monoclinic HfO2 in #14, Re on the Hf site (Re_Hf), M_tot = 0 μ_B at q = +3, M_tot = 1 μ_B at q = +2
functional: r2SCAN
remark: such values missed their lab check
PL band width W(0 K) for electron capture by the +3 state: 0.50 eV